{"formula": "RuRh2Al3", "sg": "P4/mmm", "xc": "PBEsol", "K_0 [GPa]": 215}